DFT results

Crystal; System; Method; Remark; E(+5/+4) − E_V, with E_V of amorphous InGaZnO₄ [eV]; E(+4/+3) − E_V, with E_V of amorphous InGaZnO₄ [eV]
O vacancy with added SH near the a-SiO₂/a-InGaZnO₄ interface; 1.3 Å into the a-InGaZnO₄ from interface 1; TASK; "one site in one model; a metastable level in HSE06; the glass itself may hold the carrier; the passivant doesn't stay bonded at the defect; includes a wider rearrangement of the stack; an unsure charge correction; the same calculation in HSE06 missed its lab check"; 2.04; 0.04